Relaxed structures from a DFT study of one Ta atom on free-standing pristine monolayer 1H-MoS2, at 4% biaxial tension

They can include metastable forms and reference structures, such as a clean host or a free molecule. Learned potentials proposed many of the starting structures, and made any amorphous part.

A slab (Mo27S54Ta, net moment 3 μB), relaxed in r2SCAN+rVV10:
82
Lattice="14.8468 8.5718 0 -14.8468 8.5718 0 0 0 17" pbc="T T F"
S 1.664 0.961 6.34
S -6.603 3.813 6.331
S -3.308 3.82 6.334
S 0.006 3.82 6.334
S 3.302 3.813 6.331
S 6.599 3.811 6.33
S -11.536 6.669 6.334
S -8.245 6.666 6.325
S -4.951 6.671 6.325
S -1.651 6.665 6.33
S 1.649 6.671 6.325
S 4.944 6.666 6.325
S 8.235 6.668 6.334
S -9.895 9.526 6.331
S -6.603 9.521 6.324
S -3.301 9.52 6.331
S 0 9.52 6.331
S 3.301 9.521 6.325
S 6.593 9.526 6.331
S 9.881 9.533 6.34
S -4.955 12.37 6.334
S -1.65 12.363 6.34
S 1.653 12.37 6.334
S 4.946 12.383 6.33
S -1.651 0.972 6.385
S 11.53 6.657 6.385
S 0.015 15.229 6.385
Mo -8.25 4.765 7.846
Mo -4.956 4.777 7.848
Mo 1.654 4.777 7.849
Mo 4.948 4.765 7.846
Mo -9.884 7.617 7.848
Mo -6.6 7.619 7.844
Mo -3.303 7.618 7.846
Mo 0.001 7.618 7.846
Mo 3.298 7.619 7.844
Mo 6.582 7.617 7.848
Mo 13.196 7.62 7.836
Mo -8.247 10.475 7.846
Mo -4.96 10.465 7.848
Mo 1.658 10.465 7.848
Mo 4.945 10.475 7.846
Mo -3.347 1.935 7.862
Mo 0.046 1.935 7.861
Mo 3.312 1.913 7.858
Mo -1.651 4.769 7.854
Mo 8.242 4.759 7.854
Mo -13.148 7.645 7.861
Mo 9.847 7.645 7.861
Mo -1.651 10.461 7.858
Mo 8.234 10.485 7.858
Mo -3.303 13.277 7.861
Mo 0.001 13.278 7.861
Mo 3.304 13.331 7.854
S 1.68 0.971 9.381
S -6.607 3.823 9.367
S -3.315 3.839 9.372
S 0.013 3.839 9.372
S 3.305 3.822 9.367
S 6.593 3.807 9.365
S -11.516 6.664 9.372
S -8.241 6.666 9.365
S -4.954 6.675 9.365
S -1.651 6.672 9.365
S 1.652 6.675 9.366
S 4.939 6.666 9.365
S 8.215 6.664 9.372
S -9.884 9.524 9.367
S -6.605 9.517 9.365
S -3.308 9.512 9.367
S 0.007 9.512 9.367
S 3.304 9.517 9.365
S 6.583 9.524 9.367
S 9.865 9.542 9.381
S -1.651 12.344 9.381
S -4.969 12.354 9.372
S 1.667 12.355 9.372
S 4.952 12.379 9.365
S -1.651 1.042 9.473
S 11.47 6.622 9.471
S 0.074 15.196 9.47
Ta 13.194 7.621 10.676

A slab (Mo27S54Ta, net moment 3 μB), relaxed in r2SCAN+rVV10:
82
Lattice="14.8468 8.5718 0 -14.8468 8.5718 0 0 0 17" pbc="T T F"
S -6.609 3.815 6.472
S -3.307 3.819 6.493
S -0.001 3.795 6.521
S 3.305 3.819 6.492
S 6.607 3.815 6.472
S -11.561 6.674 6.521
S -8.256 6.673 6.476
S -4.955 6.67 6.468
S -1.653 6.658 6.476
S 1.651 6.658 6.476
S 4.953 6.67 6.468
S 8.254 6.673 6.476
S 11.559 6.674 6.522
S -9.887 9.526 6.492
S -6.595 9.527 6.467
S -3.301 9.518 6.467
S -0.001 9.513 6.472
S 3.298 9.518 6.467
S 6.593 9.527 6.468
S 9.885 9.526 6.493
S -4.941 12.384 6.476
S -1.656 12.37 6.492
S 1.654 12.37 6.492
S 4.939 12.384 6.476
S -1.657 0.955 6.59
S 1.654 0.956 6.589
S -0.001 15.232 6.588
Mo -3.363 1.941 8.026
Mo 3.361 1.941 8.025
Mo -8.252 4.764 7.991
Mo -4.965 4.776 7.995
Mo -1.662 4.778 8.015
Mo 1.66 4.778 8.015
Mo 4.963 4.776 7.995
Mo 8.25 4.764 7.991
Mo -9.88 7.621 8.014
Mo -6.599 7.624 7.987
Mo -3.305 7.618 7.987
Mo -0.001 7.616 7.991
Mo 3.302 7.618 7.987
Mo 6.597 7.624 7.988
Mo 9.877 7.621 8.015
Mo -8.23 10.483 7.995
Mo -4.947 10.474 7.987
Mo -1.655 10.456 7.994
Mo 1.653 10.456 7.995
Mo 4.945 10.474 7.988
Mo 8.227 10.483 7.995
Mo -3.308 13.316 8.015
Mo -0.001 13.262 8.024
Mo 3.306 13.316 8.014
Mo -0.001 1.925 8.059
Mo -13.181 7.609 8.059
Mo 13.179 7.609 8.059
S -6.614 3.818 9.512
S 6.612 3.818 9.511
S -3.338 3.855 9.53
S -0.001 3.852 9.537
S 3.336 3.855 9.529
S -11.513 6.646 9.536
S 11.51 6.645 9.537
S -8.233 6.662 9.516
S -4.958 6.678 9.508
S -1.655 6.684 9.516
S 1.652 6.684 9.516
S 4.955 6.678 9.508
S 8.231 6.662 9.517
S -9.841 9.535 9.529
S -6.586 9.525 9.508
S -3.306 9.512 9.508
S -0.001 9.508 9.511
S 3.304 9.512 9.508
S 6.584 9.525 9.508
S 9.839 9.535 9.53
S -1.671 12.326 9.529
S 1.668 12.326 9.529
S -4.962 12.369 9.516
S 4.96 12.37 9.516
S -1.815 1.047 9.736
S 1.812 1.048 9.735
S -0.001 15.048 9.734
Ta -0.001 -0.001 10.533

A slab (Mo27S54Ta, net moment 3 μB), relaxed in r2SCAN+rVV10:
82
Lattice="14.8468 8.5718 0 -14.8468 8.5718 0 0 0 17" pbc="T T F"
S -3.325 3.799 6.331
S -0.037 3.807 6.341
S 6.593 3.807 6.34
S -8.265 6.644 6.334
S -4.972 6.656 6.33
S -1.674 6.658 6.331
S 1.621 6.665 6.334
S 4.935 6.666 6.334
S 8.231 6.659 6.331
S 11.528 6.656 6.33
S -6.608 9.514 6.334
S -3.317 9.511 6.325
S -0.022 9.517 6.325
S 3.278 9.51 6.33
S 6.578 9.517 6.324
S 9.873 9.511 6.325
S 13.164 9.514 6.334
S -4.966 12.371 6.331
S -1.674 12.367 6.324
S 1.628 12.365 6.331
S 4.929 12.365 6.331
S 8.23 12.367 6.325
S -0.026 15.215 6.334
S 3.278 15.209 6.34
S 1.611 0.931 6.385
S 3.278 3.818 6.385
S -9.903 9.503 6.385
Mo 3.277 1.894 7.835
Mo -4.973 4.749 7.846
Mo -3.321 7.611 7.846
Mo -0.026 7.622 7.848
Mo 6.583 7.623 7.848
Mo 9.877 7.611 7.846
Mo -4.955 10.462 7.848
Mo -1.671 10.465 7.844
Mo 1.626 10.463 7.846
Mo 4.93 10.463 7.846
Mo 8.227 10.465 7.844
Mo 11.511 10.462 7.848
Mo -3.318 13.321 7.846
Mo -0.031 13.31 7.848
Mo 6.587 13.311 7.848
Mo -0.071 1.918 7.862
Mo -1.684 4.758 7.858
Mo 1.582 4.781 7.862
Mo 4.975 4.781 7.861
Mo 8.241 4.758 7.858
Mo -9.916 7.552 7.861
Mo -6.615 7.605 7.854
Mo 3.278 7.614 7.854
Mo 13.171 7.605 7.854
Mo -8.22 10.491 7.861
Mo 3.278 13.307 7.858
Mo 1.626 16.123 7.861
S -3.335 3.797 9.367
S -0.053 3.816 9.382
S 6.609 3.816 9.381
S -8.251 6.629 9.372
S -4.966 6.653 9.365
S -1.678 6.668 9.367
S 1.615 6.685 9.372
S 4.942 6.685 9.371
S 8.234 6.668 9.367
S 11.522 6.653 9.365
S -6.587 9.51 9.372
S -3.312 9.511 9.365
S -0.025 9.521 9.365
S 3.278 9.518 9.365
S 6.581 9.521 9.365
S 9.868 9.512 9.365
S 13.143 9.51 9.372
S -4.955 12.369 9.367
S -1.676 12.363 9.365
S 1.621 12.357 9.367
S 4.935 12.357 9.367
S 8.232 12.363 9.365
S -0.04 15.2 9.371
S 3.278 15.19 9.381
S 1.552 0.896 9.471
S 3.279 3.887 9.471
S -9.844 9.469 9.47
Ta 3.276 1.895 10.676

A slab (Mo27S54Ta, net moment 3 μB), relaxed in r2SCAN+rVV10:
82
Lattice="14.8468 8.5718 0 -14.8468 8.5718 0 0 0 17" pbc="T T F"
S -11.324 6.536 6.689
S 6.615 3.819 6.843
S 1.663 6.713 6.846
S 4.978 6.732 6.837
S -3.342 9.466 6.837
S 0 9.504 6.843
S -4.983 12.346 6.846
S 1.678 1.205 6.874
S -6.571 3.793 6.912
S 0.009 3.862 6.911
S 3.337 3.904 6.864
S -4.95 6.607 6.884
S -8.212 6.653 6.864
S -1.661 6.652 6.871
S 8.255 6.683 6.871
S -6.609 9.488 6.856
S -9.89 9.578 6.865
S 3.325 9.55 6.857
S 6.65 9.554 6.884
S -1.713 12.301 6.864
S 1.607 12.347 6.865
S 4.978 12.355 6.864
S -0.203 15.088 6.876
S -3.341 15.204 6.911
S -3.276 3.734 6.952
S 9.975 9.541 6.953
S -1.56 0.9 7.087
Mo -13.176 7.609 7.748
Mo -9.864 7.654 8.345
Mo 3.285 13.285 8.346
Mo 3.378 2.049 8.426
Mo -4.935 4.736 8.439
Mo -8.244 4.759 8.401
Mo -1.649 4.788 8.423
Mo 4.993 4.842 8.354
Mo 1.676 4.856 8.39
Mo -6.591 7.592 8.391
Mo -3.319 7.593 8.383
Mo 0.003 7.628 8.37
Mo 6.611 7.648 8.383
Mo 9.875 7.604 8.423
Mo 3.318 7.658 8.366
Mo -4.974 10.44 8.366
Mo -1.698 10.397 8.354
Mo -8.236 10.483 8.374
Mo 1.65 10.462 8.374
Mo 4.976 10.483 8.392
Mo 8.277 10.476 8.439
Mo -0.086 13.192 8.426
Mo -6.605 13.326 8.37
Mo -3.367 13.263 8.39
Mo -3.24 1.87 8.519
Mo 0.102 2.067 8.547
Mo -1.741 16.021 8.547
S -11.809 6.817 9.626
S -6.605 3.813 9.947
S 6.605 3.826 9.883
S 3.393 3.982 9.892
S -8.272 6.677 9.895
S -4.95 6.654 9.926
S -1.652 6.702 9.909
S 1.672 6.738 9.9
S 4.967 6.72 9.89
S 8.216 6.651 9.909
S -9.868 9.544 9.893
S -6.605 9.507 9.896
S -3.337 9.481 9.89
S -0.011 9.509 9.883
S 3.311 9.537 9.897
S 6.609 9.53 9.926
S -1.752 12.214 9.892
S -5 12.326 9.9
S 1.646 12.344 9.893
S 4.928 12.395 9.896
S -3.274 3.81 9.976
S 0.013 3.991 9.963
Ta -13.959 8.06 9.972
S 9.91 9.501 9.976
S -3.451 15.135 9.964
S -1.462 0.843 10.071
S 1.809 1.617 10.311
S -0.496 14.768 10.309

A slab (Mo27S54Ta, net moment 3 μB), relaxed in r2SCAN+rVV10:
82
Lattice="14.8468 8.5718 0 -14.8468 8.5718 0 0 0 17" pbc="T T F"
S 3.846 14.757 6.557
S -8.014 6.516 6.934
S -10.212 9.387 6.919
S 6.526 3.772 6.974
S 8.219 6.638 7.019
S 4.937 6.686 7.03
S -6.649 9.469 6.972
S -3.338 9.514 6.993
S -0.016 9.532 7.015
S 3.323 9.508 7.031
S 5.094 12.189 6.99
S -5.007 12.347 6.968
S 1.626 12.324 6.966
S -1.675 12.381 7.011
S -3.366 15.195 7.003
S -3.27 3.775 7.145
S 3.232 3.938 7.053
S -0.077 4.005 7.122
S -4.898 6.611 7.053
S -1.675 6.725 7.067
S 1.626 6.741 7.057
S 6.659 9.472 7.053
S 9.954 9.5 7.109
S 8.346 12.29 7.069
S -1.628 0.947 7.242
S 1.435 1.374 7.164
S 0.163 15.339 7.234
Mo -12.253 7.939 7.438
Mo -9.7 7.415 8.335
Mo -8.334 10.413 8.447
Mo 3.38 13.179 8.379
Mo 4.934 4.787 8.536
Mo -6.57 7.571 8.525
Mo -5.009 10.454 8.485
Mo -1.694 10.471 8.513
Mo 1.652 10.473 8.525
Mo 6.682 13.25 8.534
Mo -6.653 13.278 8.495
Mo -3.378 13.29 8.511
Mo 3.2 2.098 8.589
Mo -4.924 4.731 8.617
Mo -1.693 4.892 8.649
Mo 1.614 4.911 8.621
Mo 3.296 7.648 8.564
Mo 6.598 7.588 8.557
Mo 9.861 7.552 8.567
Mo -3.322 7.658 8.561
Mo -0.021 7.688 8.575
Mo 5 10.403 8.562
Mo 8.282 10.414 8.606
Mo -0.009 13.263 8.556
Mo -1.798 16.021 8.639
Mo 11.558 10.443 8.684
Mo -0.092 2.255 8.773
Ta -14.001 8.242 9.267
S -11.731 6.781 9.487
S -9.95 9.389 9.899
S -8.215 6.592 10.034
S -6.683 9.516 9.991
S -3.365 9.567 10.041
S -8.288 12.285 10.001
S -5.025 12.325 10.016
S -1.716 12.325 10.024
S 1.699 12.38 10.006
S 4.964 12.351 10.017
S 3.325 3.965 10.114
S 8.204 6.576 10.058
S -4.949 6.679 10.09
S 4.951 6.669 10.072
S -1.692 6.807 10.124
S 1.643 6.795 10.119
S 9.892 9.44 10.139
S 3.299 9.536 10.073
S 6.619 9.463 10.107
S -0.026 9.589 10.058
S 8.27 12.328 10.112
S -3.444 15.113 10.111
S -3.304 3.82 10.169
S -0.064 4.131 10.236
S 13.245 9.415 10.168
S -0.274 14.984 10.317
S 1.625 1.546 10.443

A slab (Mo27S54Ta, net moment 3 μB), relaxed in r2SCAN+rVV10:
82
Lattice="14.8468 8.5718 0 -14.8468 8.5718 0 0 0 17" pbc="T T F"
S -10.951 6.336 6.691
S 0.718 15.206 6.78
S 1.546 1.307 6.87
S -10.135 9.365 6.941
S 6.503 3.764 7.007
S 3.257 3.971 6.987
S -0.048 4.06 6.998
S -7.942 6.511 6.954
S -4.852 6.639 7.045
S -1.649 6.743 7.049
S 1.628 6.775 7.046
S -6.628 9.468 6.986
S -3.315 9.542 7.009
S -0.008 9.575 7.029
S 5.101 12.24 7.022
S -5.049 12.345 7.02
S 1.689 12.334 6.987
S -1.701 12.447 7.018
S -3.275 3.8 7.087
S 8.089 6.615 7.067
S 11.27 6.609 7.096
S 4.887 6.692 7.06
S 9.871 9.446 7.141
S 3.313 9.538 7.058
S 6.615 9.477 7.091
S 13.195 9.47 7.114
S 8.353 12.285 7.071
Mo -12.077 7.975 7.903
Mo -9.553 7.403 8.437
Mo 3.439 13.247 8.441
Ta 0.087 16.763 8.369
Mo 3.247 2.101 8.469
Mo -0.032 2.264 8.533
Mo 8.124 4.695 8.549
Mo -6.502 7.576 8.543
Mo -8.309 10.402 8.475
Mo -5.009 10.441 8.511
Mo -1.682 10.522 8.522
Mo 1.657 10.511 8.548
Mo 0.007 13.338 8.479
Mo -3.31 1.916 8.622
Mo -8.114 4.686 8.558
Mo -4.896 4.748 8.592
Mo 4.887 4.772 8.555
Mo -1.657 4.869 8.594
Mo 1.623 4.893 8.566
Mo 6.508 7.583 8.608
Mo -3.276 7.665 8.562
Mo -0.015 7.701 8.571
Mo 3.264 7.665 8.586
Mo 4.982 10.436 8.592
Mo 8.258 10.424 8.625
Mo -3.441 13.284 8.576
Mo 9.657 7.501 8.663
Mo 12.511 7.577 8.82
S -11.387 6.68 9.783
S -13.186 9.484 9.845
S -9.931 9.438 9.92
S -6.656 9.506 10.023
S -8.34 12.265 10.039
S -1.664 12.399 10.02
S 1.682 12.474 9.996
S -1.614 1.05 10.085
S -3.279 3.833 10.126
S 3.256 3.87 10.091
S 0 4.004 10.148
S 8.033 6.541 10.148
S -8.069 6.576 10.098
S -4.879 6.678 10.093
S 4.864 6.652 10.11
S -1.653 6.766 10.108
S 1.618 6.765 10.107
S 6.584 9.487 10.137
S 9.867 9.473 10.147
S -3.327 9.577 10.05
S -0.025 9.612 10.066
S 3.278 9.565 10.102
S -5.071 12.282 10.055
S 8.317 12.337 10.121
S 5.006 12.366 10.057
S -0.378 15.189 10.088
S 11.126 6.434 10.309

A slab (Mo27S54Ta, net moment 3 μB), relaxed in r2SCAN+rVV10:
82
Lattice="14.8468 8.5718 0 -14.8468 8.5718 0 0 0 17" pbc="T T F"
S -0.005 4.035 6.918
S 3.273 4.065 6.913
S -7.997 6.484 6.904
S -3.594 15.06 6.903
S -0.328 15.107 6.921
S 1.669 1.204 6.958
S -3.243 3.752 6.987
S -11.281 6.581 6.969
S -4.873 6.605 6.977
S 8.128 6.606 6.973
S -1.653 6.733 6.974
S 4.917 6.738 6.976
S 1.628 6.817 6.968
S -10.024 9.438 7.036
S 13.295 9.425 7.041
S -6.659 9.459 6.982
S -3.362 9.5 6.974
S 6.622 9.509 6.975
S 9.93 9.45 6.987
S -0.033 9.59 6.982
S 3.293 9.592 6.982
S -8.328 12.327 6.984
S -5.086 12.281 6.972
S -1.774 12.317 6.982
S 5.024 12.335 6.988
S 8.355 12.276 6.972
S 1.628 12.437 6.993
Mo 0.01 2.277 8.5
Mo 3.261 2.327 8.501
Mo -4.877 4.693 8.5
Mo -1.641 4.842 8.5
Mo 4.914 4.842 8.501
Mo 1.633 4.95 8.5
Mo -9.504 7.323 8.501
Mo -6.516 7.532 8.5
Mo 9.764 7.519 8.5
Mo -3.294 7.619 8.5
Mo 6.557 7.626 8.5
Mo -0.021 7.707 8.5
Mo 3.278 7.709 8.5
Mo -11.793 8.362 8.502
Mo -8.302 10.42 8.501
Mo -5.032 10.406 8.5
Mo 8.298 10.406 8.5
Mo 11.592 10.407 8.5
Mo -1.734 10.456 8.5
Mo 1.629 10.536 8.5
Mo 4.989 10.465 8.5
Mo -3.48 13.229 8.5
Mo 6.747 13.229 8.5
Mo -6.705 13.271 8.5
Mo -0.131 13.251 8.5
Mo 3.366 13.276 8.501
Mo -2.09 15.91 8.5
Ta 0.306 16.809 8.5
S 1.668 1.204 10.043
S -3.243 3.752 10.013
S -11.28 6.58 10.034
S -4.873 6.604 10.023
S 8.128 6.606 10.027
S -1.653 6.732 10.026
S 4.917 6.738 10.025
S 1.628 6.817 10.032
S -10.024 9.439 9.967
S 13.295 9.425 9.959
S -6.659 9.459 10.019
S -3.362 9.5 10.027
S 6.622 9.509 10.026
S 9.931 9.45 10.013
S -0.033 9.59 10.019
S 3.293 9.592 10.019
S -8.328 12.327 10.017
S -5.086 12.281 10.029
S -1.774 12.317 10.018
S 5.024 12.335 10.013
S 8.355 12.276 10.029
S 1.628 12.437 10.008
S -0.005 4.035 10.082
S 3.273 4.065 10.088
S -7.996 6.483 10.097
S -3.594 15.06 10.097
S -0.328 15.107 10.079

A slab (Mo27S54Ta, net moment 3 μB), relaxed in r2SCAN+rVV10:
82
Lattice="14.8468 8.5718 0 -14.8468 8.5718 0 0 0 17" pbc="T T F"
S 0.001 14.411 6.334
S -1.788 12.277 7.411
S 1.785 12.277 7.411
S -1.628 0.988 7.487
S 1.629 0.989 7.486
S -6.583 3.811 7.542
S -3.315 3.834 7.538
S 3.313 3.836 7.537
S 6.581 3.811 7.542
S 0 3.865 7.534
S -8.168 6.662 7.549
S -4.931 6.673 7.536
S -1.652 6.67 7.524
S 1.65 6.672 7.524
S 4.929 6.675 7.536
S 8.164 6.663 7.549
S -6.601 9.519 7.54
S -3.329 9.498 7.506
S -0.001 9.498 7.488
S 3.327 9.499 7.506
S 6.598 9.52 7.54
S -5.017 12.371 7.519
S 5.014 12.372 7.519
S -11.375 6.706 7.557
S 11.37 6.704 7.556
S -9.85 9.514 7.576
S 9.849 9.514 7.576
Ta -0.002 16.21 7.653
Mo -0.001 13.24 8.7
Mo -3.288 7.624 9.047
Mo -0.001 7.625 9.034
Mo 3.286 7.625 9.048
Mo -4.959 10.467 9.041
Mo -1.671 10.462 8.991
Mo 1.669 10.463 8.991
Mo 4.957 10.468 9.042
Mo -3.361 13.32 9.004
Mo 3.358 13.321 9.004
Mo -3.338 1.949 9.058
Mo 0.003 2.008 9.056
Mo 3.336 1.951 9.057
Mo -8.204 4.763 9.065
Mo -4.944 4.781 9.059
Mo -1.655 4.785 9.056
Mo 1.653 4.787 9.056
Mo 4.943 4.782 9.059
Mo 8.202 4.763 9.064
Mo -9.755 7.592 9.11
Mo -6.552 7.62 9.071
Mo 6.55 7.62 9.072
Mo 9.751 7.592 9.111
Mo -8.229 10.488 9.07
Mo 8.227 10.488 9.07
Mo -12.754 7.789 9.19
Mo 12.75 7.784 9.19
S -0.001 15.33 9.963
S -1.585 12.432 10.406
S 1.583 12.433 10.406
S -0.001 9.552 10.522
S -4.961 12.362 10.548
S 4.958 12.363 10.549
S -1.702 1.093 10.617
S 1.703 1.096 10.619
S -6.584 3.815 10.589
S -3.317 3.837 10.579
S 3.316 3.839 10.579
S 6.582 3.815 10.588
S 0 3.868 10.586
S -8.14 6.642 10.62
S 8.137 6.642 10.62
S -4.91 6.677 10.586
S -1.641 6.689 10.569
S 1.639 6.69 10.57
S 4.908 6.678 10.586
S -9.859 9.544 10.591
S -6.576 9.533 10.583
S -3.285 9.541 10.551
S 3.283 9.542 10.551
S 6.574 9.534 10.584
S 9.857 9.544 10.592
S -3.491 15.123 10.666
S 3.487 15.126 10.666

A slab (Mo27S54Ta, net moment 3 μB), relaxed in r2SCAN+rVV10:
82
Lattice="14.8468 8.5718 0 -14.8468 8.5718 0 0 0 17" pbc="T T F"
S -12.714 9.226 6.663
S 12.714 9.228 6.664
Ta 0 1.568 6.76
S -3.411 15.117 7.026
S -0.001 15.148 6.953
S 3.409 15.116 7.026
S -6.596 3.811 7.105
S 6.593 3.811 7.105
S -3.295 3.853 7.113
S 3.292 3.854 7.114
S -8.21 6.65 7.09
S -4.947 6.681 7.117
S -1.669 6.737 7.143
S 1.667 6.737 7.143
S 4.944 6.681 7.117
S 8.208 6.65 7.09
S -9.793 9.516 7.072
S -6.585 9.514 7.107
S -3.316 9.542 7.107
S -0.001 9.535 7.108
S 3.313 9.542 7.107
S 6.583 9.514 7.107
S 9.792 9.516 7.072
S -4.993 12.35 7.091
S -1.679 12.344 7.061
S 1.676 12.344 7.061
S 4.99 12.35 7.091
S -0.001 3.927 7.282
Mo -1.712 16.088 8.436
Mo 1.71 16.088 8.435
Mo -11.49 10.456 8.531
Mo 11.488 10.456 8.532
Mo -0.001 13.31 8.533
Mo -8.236 4.755 8.62
Mo -4.954 4.768 8.625
Mo 4.951 4.768 8.625
Mo 8.233 4.755 8.62
Mo -9.869 7.593 8.583
Mo -6.596 7.618 8.63
Mo 6.593 7.618 8.63
Mo 9.867 7.593 8.583
Mo -3.319 7.67 8.643
Mo 3.316 7.67 8.643
Mo -8.222 10.472 8.62
Mo -4.962 10.479 8.63
Mo -1.658 10.49 8.616
Mo 1.656 10.49 8.616
Mo 4.959 10.479 8.63
Mo 8.22 10.472 8.621
Mo -3.336 13.295 8.588
Mo 3.333 13.295 8.588
Mo -1.701 4.881 8.693
Mo 1.698 4.881 8.693
Mo -0.001 7.674 8.655
Mo 0.001 2.183 9.049
S -13.128 9.43 10.006
S 13.128 9.431 10.006
S -0.001 15.26 9.962
S -3.329 3.773 10.127
S 3.326 3.773 10.126
S 6.595 3.807 10.143
S -8.253 6.662 10.135
S 8.251 6.662 10.135
S -9.899 9.513 10.095
S 9.897 9.513 10.095
S -4.964 12.382 10.14
S -1.642 12.405 10.1
S 1.639 12.405 10.1
S 4.961 12.382 10.14
S 8.249 12.379 10.143
S -3.29 15.218 10.06
S 3.288 15.218 10.06
S -4.959 6.671 10.152
S 4.956 6.671 10.152
S -1.69 6.776 10.187
S 1.688 6.776 10.188
S -6.6 9.519 10.154
S 6.598 9.519 10.155
S -3.308 9.566 10.155
S -0.001 9.576 10.151
S 3.306 9.566 10.156
S -0.002 4.19 10.337

A slab (Mo27S54Ta, net moment 3 μB), relaxed in r2SCAN+rVV10:
82
Lattice="14.8468 8.5718 0 -14.8468 8.5718 0 0 0 17" pbc="T T F"
S -0.005 4.032 6.334
S -11.361 6.561 6.333
S -3.345 3.836 6.407
S 4.932 6.646 6.448
S 8.225 6.648 6.429
S 11.488 6.64 6.412
S -4.978 6.685 6.415
S 1.652 6.687 6.45
S -1.692 6.776 6.378
S -6.631 9.531 6.448
S -0.021 9.537 6.409
S 3.295 9.501 6.415
S 6.601 9.485 6.413
S 9.855 9.526 6.419
S 13.039 9.502 6.38
S -3.338 9.556 6.413
S 1.644 12.339 6.407
S 5.017 12.3 6.379
S -4.982 12.381 6.429
S -1.675 12.355 6.419
S 8.243 12.367 6.41
S -0.104 15.126 6.382
S 6.565 3.797 6.478
S -8.235 6.669 6.451
S 3.279 3.728 6.594
S -9.984 9.557 6.595
S 1.563 0.908 7.036
Mo -0.375 2.207 7.81
Mo 1.721 15.724 7.81
Mo -4.977 4.775 7.929
Mo -1.707 4.903 7.888
Mo 9.865 7.612 7.943
Mo 13.098 7.572 7.942
Mo -3.332 7.662 7.927
Mo -0.032 7.66 7.934
Mo 4.964 10.436 7.927
Mo -1.678 10.474 7.939
Mo 1.641 10.456 7.928
Mo 8.226 10.464 7.939
Mo 11.481 10.489 7.941
Mo 3.387 13.224 7.889
Mo -3.327 13.32 7.943
Mo -0.029 13.282 7.941
Mo 6.612 13.296 7.935
Mo 1.622 4.823 7.995
Mo 4.942 4.788 8.009
Mo 8.234 4.761 7.965
Mo -9.864 7.575 7.996
Mo -6.595 7.618 7.958
Mo 3.294 7.634 7.957
Mo 6.591 7.607 7.951
Mo -8.234 10.468 8.009
Mo -4.969 10.486 7.951
Mo 3.371 1.953 8.301
Ta 0.801 0.469 9.347
S -3.323 3.858 9.423
S -0.129 3.944 9.442
S -1.695 6.742 9.449
S 1.674 12.347 9.423
S 4.986 12.314 9.45
S 3.346 15.07 9.443
S 6.612 3.824 9.511
S -8.214 6.615 9.481
S 11.491 6.642 9.465
S -4.952 6.67 9.459
S 1.616 6.733 9.479
S 4.948 6.706 9.492
S 8.235 6.667 9.475
S -6.57 9.514 9.493
S -3.323 9.539 9.463
S -0.019 9.54 9.456
S 3.294 9.53 9.458
S 6.593 9.506 9.463
S 9.86 9.526 9.46
S 13.168 9.491 9.513
S -4.96 12.381 9.474
S -1.673 12.358 9.46
S 8.247 12.368 9.457
S -0.051 15.242 9.511
S 3.312 3.983 9.588
S -9.747 9.459 9.589
S 2.358 1.369 10.667

A slab (Mo27S54Ta, net moment 3 μB), relaxed in r2SCAN+rVV10:
82
Lattice="14.8468 8.5718 0 -14.8468 8.5718 0 0 0 17" pbc="T T F"
S 1.643 1.3 6.839
S -11.249 6.493 6.833
S -0.304 15.069 6.837
S -6.566 3.79 6.928
S -3.295 3.812 6.936
S 6.582 3.811 6.936
S -0.032 3.904 6.941
S 3.319 3.904 6.941
S -8.162 6.646 6.941
S 11.451 6.647 6.941
S -4.927 6.654 6.927
S -1.656 6.702 6.927
S 1.643 6.714 6.928
S 4.943 6.702 6.927
S 8.215 6.653 6.927
S -6.611 9.519 6.935
S -3.333 9.511 6.927
S -0.01 9.536 6.936
S 3.298 9.536 6.935
S 6.62 9.51 6.927
S 9.897 9.518 6.935
S -1.721 12.317 6.941
S 5.01 12.315 6.941
S -4.993 12.363 6.928
S -1.655 0.955 6.976
S -9.907 9.525 6.977
S 1.644 12.387 6.977
Mo -13.197 7.619 7.38
Mo -3.308 1.909 8.46
Mo -0.025 2.029 8.473
Mo 3.309 2.03 8.473
Mo -8.19 4.728 8.455
Mo -4.934 4.754 8.453
Mo -1.67 4.818 8.454
Mo 1.643 4.838 8.456
Mo 4.957 4.818 8.454
Mo 8.221 4.754 8.453
Mo -9.791 7.574 8.472
Mo -6.552 7.608 8.454
Mo -3.305 7.622 8.451
Mo -0.008 7.646 8.453
Mo 3.295 7.646 8.453
Mo 6.593 7.622 8.451
Mo 9.839 7.608 8.454
Mo 13.079 7.578 8.473
Mo -1.694 10.441 8.454
Mo 4.982 10.44 8.454
Mo -8.253 10.48 8.46
Mo -4.975 10.466 8.452
Mo 1.644 10.477 8.46
Mo 8.262 10.466 8.453
Mo -3.368 13.3 8.455
Mo -0.103 13.262 8.473
Mo 3.392 13.261 8.473
Ta -13.196 7.621 9.663
S -1.664 0.96 9.959
S -6.564 3.789 9.979
S -3.298 3.818 9.975
S 6.585 3.817 9.975
S -0.036 3.923 9.976
S 3.322 3.922 9.976
S -8.144 6.64 9.975
S 11.433 6.641 9.976
S -4.924 6.654 9.976
S -1.658 6.705 9.977
S 1.643 6.717 9.979
S 4.945 6.705 9.977
S 8.211 6.654 9.977
S -9.898 9.53 9.958
S -6.604 9.518 9.975
S -3.334 9.508 9.977
S -0.014 9.531 9.976
S 3.302 9.531 9.976
S 6.622 9.507 9.977
S 9.891 9.517 9.975
S -1.736 12.305 9.976
S 5.025 12.303 9.976
S -4.995 12.361 9.978
S 1.644 12.376 9.958
S 1.642 1.358 10.163
S -0.353 15.042 10.163
S 3.648 15.036 10.167
